Simulation summary

Formula & Space group & Case & Method & Remark & Conduction-band effective mass [m₀] \\
\hline
trigonal KTiO6I & P312 & - & DFT-r2SCAN & - & 0.87 \\
hexagonal nickelous chloride & P63mc & 2D sheet, 1 layer & DFT (LDA) & doubtful & 1.07 \\